Relaxed structures from a DFT study of interstitial Zn at the As core of the 90° Shockley partial in AlAs (F-43m)

They can include metastable forms and reference structures, such as a clean host or a free molecule. Learned potentials proposed many of the starting structures, and made any amorphous part.

The defect in the dipole's cell (Al288As288Zn, charge -2), relaxed in r2SCAN:
577
Lattice="19.6482 -19.728 0.0167 22.0094 19.728 -0.0284 0 0 16.0645" pbc="T T T"
As 20.437 -16.853 0.042
Al 22.734 -16.015 0.036
As 15.672 -13.559 0.025
As 22.629 -13.554 0.023
Al 17.998 -12.74 0.024
Al 24.919 -12.687 0.009
As 10.983 -10.262 0.023
As 17.976 -10.275 0.019
As 24.896 -10.239 0.006
Al 20.3 -9.45 0.014
Al 13.322 -9.443 0.012
As 20.345 -6.988 0.012
As 27.232 -6.986 -0.001
Al 15.718 -6.157 0.01
Al 22.667 -6.154 0.005
Al 29.546 -6.197 0.007
Al 8.621 -6.124 0.024
As 8.536 -3.667 0.03
As 15.851 -3.699 0.004
As 22.802 -3.692 0.002
As 29.603 -3.74 -0.004
Al 3.86 -2.864 0.025
Al 18.209 -2.874 0.008
As 18.565 -0.429 0
As 38.281 -0.448 -0.006
Al 1.219 0.429 0.041
Al 7.955 0.411 0.045
Al 20.882 0.423 -0.008
As 21.171 2.877 -0.005
As 35.457 2.861 0.028
Al 30.611 3.654 -0.008
Al 37.786 3.707 0.003
Al 16.675 3.767 0
As 30.63 6.137 -0.008
As 16.744 6.208 -0.002
As 23.621 6.174 -0.006
Al 19.041 7.008 -0.002
Al 25.95 6.997 -0.008
Al 32.97 6.977 -0.011
As 12.15 9.449 -0.012
As 19.068 9.457 -0.001
As 25.997 9.46 -0.003
Al 14.464 10.219 -0.003
Al 21.375 10.267 -0.008
Al 28.324 10.287 -0.002
As 14.45 12.655 0.01
As 21.356 12.718 -0.017
As 28.309 12.752 -0.004
Al 16.737 13.491 -0.016
Al 23.656 13.561 -0.005
As 23.567 16.017 -0.01
Al 18.919 16.815 -0.014
Al 31.932 -3.046 0.103
As 3.532 -0.413 0.095
Al 13.967 0.625 0.262
As 32.457 -0.638 0.455
Al 11.651 0.617 1.376
As 34.652 -0.609 1.683
As 12.265 -3.583 1.869
As 28.793 -0.428 1.944
Al 24.364 0.427 1.947
Al 39.444 0.449 1.913
As 10.96 2.942 1.931
As 16.948 -16.868 2.044
As 19.156 -13.572 2.036
As 26.065 -13.51 2
Al 14.452 -12.799 2.038
Al 21.471 -12.739 2.03
As 14.468 -10.307 2.029
As 21.447 -10.28 2.022
As 28.336 -10.252 2
Al 16.802 -9.468 2.03
Al 30.648 -9.483 2.012
Al 9.824 -9.405 2.038
Al 23.756 -9.437 2.018
As 16.855 -6.995 2.031
As 23.797 -6.981 2.013
As 30.64 -7.047 2.019
As 9.847 -6.91 2.031
Al 19.192 -6.169 2.022
Al 26.11 -6.156 2.006
Al 12.197 -6.07 1.963
As 5.061 -3.67 2.044
As 19.331 -3.704 2.024
As 26.219 -3.698 2.002
Al 35.173 -3.029 1.981
Al 21.673 -2.861 2.007
Al 28.535 -2.888 2.007
Al 14.703 -2.822 1.994
As 22.007 -0.41 1.993
Al 17.53 0.409 2.035
As 31.679 2.835 2.048
As 4.233 2.875 2.021
As 17.752 2.872 2.006
As 24.661 2.881 1.981
Al 34.104 3.605 2
Al 20.054 3.708 2.009
Al 27.021 3.691 1.97
Al 6.492 3.77 1.976
Al 13.226 3.805 1.974
As 34.113 6.096 2
As 13.289 6.242 2.003
As 20.167 6.168 2.007
As 27.119 6.163 1.989
Al 8.713 7.035 1.964
Al 15.599 6.996 2.008
Al 22.48 6.996 2.006
Al 29.462 6.982 2.006
As 15.613 9.438 2.012
As 22.525 9.456 2.007
As 29.505 9.465 2.005
Al 17.909 10.256 2.008
Al 24.841 10.289 2.008
As 17.886 12.708 2.004
As 24.827 12.752 2.01
Al 20.191 13.505 1.989
Al 27.147 13.594 2.011
As 20.112 15.949 1.958
Al 22.379 16.839 1.988
As 22.098 19.302 1.978
Al 19.273 -16.028 2.053
Al 32.96 -6.337 2.059
As 32.946 -3.925 2.113
Al 7.383 -2.789 2.074
As 15.261 -0.425 2.068
Al 4.698 0.433 2.084
Al 31.07 0.428 2.138
As 7.071 -0.337 2.194
As 11.794 -0.39 3.683
Al 11.21 -2.763 3.938
Al 22.743 -16.021 4.046
As 15.6 -13.705 4.043
As 22.629 -13.561 4.034
Al 17.939 -12.814 4.041
Al 24.929 -12.719 4.023
As 10.979 -10.287 4.042
As 17.949 -10.335 4.031
As 24.898 -10.262 4.021
Al 20.276 -9.482 4.028
Al 13.305 -9.426 4.027
Al 27.204 -9.437 4.011
As 20.334 -7.015 4.023
As 27.224 -6.986 4.016
As 13.337 -6.931 4.003
Al 22.654 -6.164 4.018
Al 29.534 -6.191 4.025
Al 15.694 -6.138 4.035
Al 8.693 -6.013 4.043
As 15.799 -3.668 4.043
As 22.789 -3.704 4.012
As 29.588 -3.738 4.027
As 36.356 -3.724 4.025
Al 3.823 -2.872 4.042
Al 18.18 -2.86 4.026
Al 25.112 -2.861 4.009
As 38.77 -0.573 3.993
As 3.49 -0.419 4.036
As 25.4 -0.408 3.985
Al 1.167 0.413 4.033
Al 14.086 0.393 4.042
Al 20.891 0.418 4.025
Al 27.72 0.44 3.978
Al 34.214 0.405 3.963
As 35.205 2.715 4.022
As 14.314 2.869 3.967
As 21.188 2.873 4.01
As 28.135 2.88 4.006
As 7.565 3.024 4.01
Al 37.673 3.516 4.025
Al 16.612 3.691 4.006
Al 23.519 3.707 4
Al 9.863 3.801 3.96
As 30.6 6.149 4.033
As 9.857 6.247 3.963
As 16.715 6.151 4.014
As 23.638 6.172 4.007
Al 32.953 6.945 4.026
Al 12.155 7.038 4.005
Al 19.018 6.979 4.015
Al 25.968 7.001 4.005
As 19.053 9.437 4.017
As 12.155 9.474 4.007
As 26.021 9.474 4.01
Al 14.475 10.228 4.028
Al 21.361 10.261 4.016
Al 28.352 10.321 4.015
As 21.334 12.717 4.018
As 28.37 12.808 4.013
Al 16.746 13.532 4.013
Al 23.637 13.554 4.014
As 23.531 16.012 4.013
Al 19.047 16.716 4.012
As 20.442 -16.863 4.051
As 8.731 -3.496 4.051
Al 31.892 -2.955 4.088
As 18.554 -0.415 4.081
Al 30.517 3.675 4.071
As 14.471 12.66 4.051
As 31.964 -0.484 4.152
Al 8.074 0.629 4.284
Zn 36.702 -0.346 4.892
Al 10.386 0.618 5.395
As 10.98 2.954 5.946
As 19.146 -13.586 6.047
As 26.061 -13.512 6.044
Al 14.436 -12.817 6.045
Al 21.463 -12.75 6.04
As 14.461 -10.323 6.025
As 21.438 -10.288 6.036
As 28.338 -10.257 6.015
Al 16.795 -9.484 6.034
Al 30.646 -9.471 6.027
Al 9.823 -9.413 6.05
Al 23.748 -9.442 6.024
As 16.855 -7.013 6.026
As 23.785 -6.986 6.026
As 30.64 -7.038 6.03
As 9.845 -6.918 6.047
Al 19.189 -6.181 6.028
Al 26.097 -6.158 6.023
Al 12.192 -6.074 6.03
As 5.035 -3.702 6.039
As 19.327 -3.72 6.021
As 26.196 -3.704 6.022
As 12.255 -3.583 6.03
Al 21.665 -2.875 6.019
Al 28.506 -2.875 6.038
Al 7.344 -2.808 6.041
As 21.994 -0.425 6.022
As 28.737 -0.423 6.002
Al 24.308 0.434 6.004
As 4.219 2.878 6.044
As 17.73 2.864 6.019
As 24.641 2.884 6.019
Al 13.265 3.743 5.984
Al 20.046 3.692 6.015
Al 26.991 3.711 6.026
Al 6.488 3.767 6.042
As 34.103 6.061 6.039
As 13.288 6.196 5.999
As 20.164 6.155 6.019
As 27.108 6.177 6.024
Al 8.713 7.027 5.981
Al 15.591 6.986 6.023
Al 22.48 6.982 6.017
Al 29.452 6.989 6.048
As 15.611 9.431 6.038
As 22.522 9.443 6.021
As 29.5 9.469 6.031
Al 17.906 10.262 6.023
Al 24.838 10.274 6.019
As 17.881 12.716 6.03
As 24.816 12.736 6.019
Al 20.187 13.516 6.045
Al 27.134 13.571 6.017
Al 22.386 16.834 6.044
As 16.937 -16.918 6.058
Al 19.255 -16.046 6.05
Al 32.944 -6.266 6.06
As 32.916 -3.848 6.098
Al 35.173 -3.009 6.068
Al 14.664 -2.8 6.069
As 6.783 -0.407 6.109
Al 4.514 0.418 6.082
Al 17.361 0.416 6.076
Al 39.518 0.387 6.119
As 31.647 2.788 6.085
Al 34.063 3.555 6.072
As 20.109 15.961 6.074
As 22.188 19.3 6.083
As 34.795 -0.587 6.166
As 14.978 -0.35 6.192
Al 31.07 0.337 6.259
As 10.241 -0.403 7.685
Al 10.851 -2.786 7.944
As 22.626 -13.559 8.049
Al 24.915 -12.692 8.037
As 17.963 -10.292 8.048
As 24.889 -10.246 8.034
Al 13.312 -9.46 8.037
Al 20.287 -9.462 8.044
Al 27.199 -9.444 8.022
As 13.365 -6.979 8.013
As 20.33 -7 8.042
As 27.214 -6.999 8.027
Al 15.712 -6.166 8.036
Al 22.65 -6.164 8.036
Al 29.522 -6.206 8.035
As 29.575 -3.772 8.028
As 15.847 -3.706 8.032
As 22.769 -3.705 8.035
Al 18.205 -2.88 8.035
Al 25.089 -2.863 8.026
As 18.561 -0.435 8.028
As 25.359 -0.41 8.031
Al 20.876 0.418 8.02
Al 27.68 0.427 8.007
As 35.413 2.8 8.031
As 7.628 2.886 8.021
As 21.173 2.871 8.029
As 28.129 2.869 8.041
As 14.396 3.022 8.018
Al 23.502 3.707 8.032
Al 37.742 3.66 8.036
Al 9.881 3.783 7.96
Al 16.679 3.763 8.03
As 9.851 6.228 7.984
As 16.748 6.204 8.032
As 23.624 6.168 8.032
Al 12.157 7.007 8.007
Al 19.044 7.008 8.027
Al 25.952 6.992 8.038
As 12.153 9.446 8.008
As 19.068 9.459 8.03
As 25.997 9.456 8.035
Al 14.456 10.248 8.04
Al 21.376 10.267 8.035
Al 28.325 10.281 8.044
As 21.354 12.717 8.047
As 28.309 12.747 8.033
Al 16.724 13.515 8.047
Al 23.656 13.556 8.035
As 23.567 16.011 8.044
Al 18.901 16.829 8.049
As 20.433 -16.858 8.066
Al 22.729 -16.019 8.062
As 15.652 -13.597 8.053
Al 17.976 -12.759 8.056
As 10.976 -10.29 8.06
Al 8.62 -6.126 8.057
As 36.294 -3.774 8.094
As 8.535 -3.668 8.061
Al 3.859 -2.867 8.068
Al 31.846 -2.893 8.102
As 3.54 -0.415 8.148
As 38.267 -0.439 8.052
Al 1.229 0.428 8.13
Al 7.954 0.41 8.078
Al 30.525 3.643 8.101
As 30.602 6.128 8.063
Al 32.952 6.938 8.052
As 14.434 12.689 8.062
As 32.229 -0.529 8.17
Al 35.873 0.353 8.18
Al 13.971 0.623 8.29
Al 11.653 0.617 9.404
As 12.266 -3.585 9.898
As 26.065 -13.511 10.028
As 21.445 -10.279 10.05
As 28.341 -10.255 10.025
Al 30.658 -9.487 10.031
Al 23.753 -9.443 10.047
As 30.656 -7.057 10.026
As 23.784 -6.988 10.043
Al 26.096 -6.171 10.034
Al 12.197 -6.073 9.99
As 26.186 -3.716 10.029
Al 21.655 -2.866 10.046
Al 28.495 -2.9 10.017
Al 14.704 -2.824 10.023
As 28.77 -0.448 9.982
Al 24.271 0.436 10.038
Al 39.391 0.412 10.046
As 10.961 2.942 9.962
As 17.752 2.866 10.038
As 24.642 2.883 10.046
Al 20.052 3.704 10.042
Al 6.491 3.769 10.006
Al 13.227 3.806 10.005
As 34.132 6.048 10.044
As 13.289 6.243 10.033
As 20.167 6.164 10.037
Al 8.714 7.033 9.992
Al 15.597 7.001 10.037
Al 22.479 6.993 10.041
As 15.611 9.443 10.042
As 22.527 9.452 10.044
Al 17.911 10.259 10.041
Al 24.841 10.289 10.043
As 17.885 12.705 10.046
As 24.83 12.752 10.046
Al 20.174 13.544 10.041
Al 27.149 13.595 10.046
As 20.081 15.998 10.042
Al 22.362 16.844 10.038
As 22.064 19.3 10.047
As 16.965 -16.863 10.064
Al 19.274 -16.024 10.07
As 19.164 -13.565 10.06
Al 14.454 -12.791 10.064
Al 21.475 -12.739 10.056
As 14.467 -10.301 10.053
Al 16.802 -9.463 10.057
Al 9.825 -9.409 10.07
As 16.85 -6.992 10.06
As 9.848 -6.913 10.061
Al 19.187 -6.169 10.053
Al 32.938 -6.208 10.087
As 32.91 -3.774 10.132
As 5.067 -3.67 10.081
As 19.317 -3.706 10.059
Al 7.387 -2.788 10.107
Al 35.165 -2.846 10.093
As 34.745 -0.464 10.145
As 15.261 -0.427 10.098
As 21.942 -0.412 10.056
Al 4.708 0.436 10.127
Al 17.532 0.405 10.067
As 31.735 2.746 10.091
As 4.231 2.875 10.05
Al 34.172 3.525 10.061
Al 27.006 3.699 10.059
As 27.112 6.169 10.051
Al 29.463 6.967 10.078
As 29.507 9.454 10.053
As 7.079 -0.335 10.23
Al 31.141 0.302 10.161
As 11.795 -0.39 11.713
Al 27.191 -9.475 12.038
As 27.192 -7.038 12.04
As 13.338 -6.922 12.033
Al 29.509 -6.304 12.032
As 29.51 -3.891 12.006
As 22.783 -3.701 12.049
Al 25.104 -2.869 12.037
Al 11.214 -2.764 11.969
As 25.381 -0.416 12.035
Al 27.706 0.403 11.965
Al 36.021 0.391 11.958
As 14.312 2.869 11.999
As 7.562 3.025 12.042
Al 16.61 3.689 12.036
Al 23.502 3.716 12.048
Al 37.791 3.698 12.044
Al 9.862 3.801 11.991
As 16.714 6.148 12.041
As 9.855 6.247 11.995
As 23.631 6.178 12.047
Al 32.977 6.945 12.044
Al 12.153 7.038 12.036
Al 19.017 6.974 12.044
Al 25.958 7.014 12.048
As 19.055 9.43 12.044
As 12.151 9.473 12.038
As 26.021 9.483 12.048
Al 14.463 10.245 12.047
Al 21.358 10.267 12.046
Al 28.352 10.328 12.049
As 21.335 12.725 12.046
As 28.374 12.812 12.046
Al 23.638 13.559 12.047
As 23.535 16.016 12.046
Al 18.927 16.843 12.048
As 20.441 -16.853 12.079
Al 22.741 -16.02 12.076
As 15.682 -13.565 12.068
As 22.627 -13.563 12.064
Al 18.002 -12.739 12.067
Al 24.925 -12.731 12.053
As 10.986 -10.285 12.069
As 17.98 -10.277 12.062
As 24.886 -10.28 12.051
Al 20.3 -9.454 12.059
Al 13.311 -9.415 12.052
As 20.343 -6.994 12.056
Al 22.66 -6.157 12.05
Al 15.696 -6.132 12.066
Al 8.697 -6.01 12.073
As 36.318 -3.759 12.061
As 15.796 -3.664 12.077
As 8.736 -3.495 12.082
Al 3.824 -2.867 12.074
Al 18.176 -2.859 12.065
As 3.486 -0.414 12.072
As 18.534 -0.414 12.129
As 38.352 -0.427 12.073
Al 1.161 0.422 12.07
Al 14.087 0.393 12.074
Al 20.863 0.423 12.086
As 28.189 2.842 12.057
As 35.484 2.839 12.056
As 21.176 2.876 12.053
Al 30.621 3.583 12.103
As 30.636 6.087 12.084
As 14.451 12.681 12.053
Al 16.734 13.526 12.051
Al 31.748 -3.02 12.155
Al 8.082 0.633 12.317
As 31.272 -0.602 12.58
Al 10.391 0.62 13.428
As 28.973 -0.585 13.809
As 28.34 -10.258 14.049
As 26.185 -3.737 14.046
Al 28.505 -2.993 14.005
Al 35.171 -2.915 14.043
As 34.959 -0.446 13.958
Al 24.325 0.44 14.046
As 24.653 2.891 14.05
As 10.979 2.957 13.979
Al 13.264 3.746 14.017
Al 27.011 3.71 14.029
As 13.285 6.198 14.033
Al 8.714 7.026 14.016
Al 15.589 6.985 14.047
Al 22.471 6.989 14.049
As 22.521 9.447 14.048
As 17.891 12.696 14.047
As 24.819 12.741 14.049
Al 27.136 13.577 14.046
As 16.97 -16.853 14.093
Al 19.283 -16.022 14.091
As 19.168 -13.561 14.08
As 26.061 -13.511 14.078
Al 14.503 -12.731 14.071
Al 21.479 -12.738 14.075
As 14.489 -10.258 14.06
As 21.447 -10.278 14.069
Al 30.652 -9.475 14.066
Al 9.826 -9.405 14.072
Al 16.823 -9.446 14.069
Al 23.754 -9.445 14.058
As 16.869 -6.983 14.062
As 23.784 -6.991 14.059
As 30.651 -7.039 14.065
As 9.847 -6.912 14.078
Al 32.961 -6.273 14.082
Al 19.204 -6.163 14.064
Al 26.098 -6.188 14.051
Al 12.195 -6.071 14.063
As 32.942 -3.841 14.108
As 5.041 -3.697 14.067
As 19.337 -3.706 14.06
As 12.255 -3.581 14.064
Al 21.675 -2.865 14.06
Al 7.35 -2.806 14.071
Al 14.663 -2.798 14.105
As 6.79 -0.405 14.138
As 22.007 -0.416 14.068
Al 4.523 0.423 14.107
Al 17.349 0.419 14.12
Al 39.42 0.427 14.072
As 31.949 2.819 14.123
As 4.216 2.882 14.077
As 17.721 2.866 14.054
Al 20.034 3.697 14.053
Al 34.285 3.689 14.059
Al 6.487 3.768 14.076
As 20.157 6.158 14.053
As 27.115 6.177 14.05
As 34.188 6.16 14.056
Al 29.462 6.986 14.056
As 15.61 9.43 14.05
As 29.506 9.468 14.055
Al 17.911 10.248 14.051
Al 24.835 10.282 14.051
Al 20.179 13.545 14.053
As 20.09 16.003 14.051
Al 22.373 16.853 14.059
As 22.107 19.315 14.078
As 14.969 -0.349 14.229
Al 32.679 0.427 14.279
As 10.243 -0.402 15.718
Al 27.921 0.425 15.919
As 36.313 -3.789 16.038
Al 10.851 -2.785 15.978
As 25.532 -0.406 15.986
Al 35.97 0.433 15.966
As 28.213 2.873 16.008
Al 9.88 3.784 15.994
As 9.85 6.228 16.021
Al 12.155 7.008 16.044
Al 27.208 -9.436 16.057
As 13.37 -6.966 16.052
Al 25.133 -2.854 16.052
As 7.627 2.887 16.054
As 14.393 3.023 16.052
Al 23.5 3.715 16.051
